Computed values

hexagonal Ca1 Cd1 H1 P1 (P63mc) ((0001) in-plane biaxial strain of +1%) was studied in PBEsol, where its direction-averaged hole mass m_h (harmonic mean) equals 0.590 m_e, its energy difference ΔE with respect to the unstrained lattice equals 1.321 meV atom⁻¹ and its mean in-plane stress σ_∥ (positive = tensile) equals 1.200 GPa.